First-principles data

r2SCAN molecular dynamics gives the recoil ejection of HfCl4 from the surface of initially bare amorphous HfO$_{2}$ surface with O replaced by 2 Cl (5.0 per nm²) (HfCl$_{4}$ with its bridging ligands kicked collectively along the outward normal, 1 Hf–O + 1 Hf–Cl + 1 Cl–Hf bonds to the surface, Hf depth 1.94 Å below the top atom, cell area 1.19 nm², 0 K) (remark: not checked against measurements; may be off, as the trajectory didn't conserve energy well; a learned potential made the glass) an estimated residual outward kinetic energy of HfCl$_{4}$ after escape, for a recoil energy of 2.581 eV of 0.11 eV.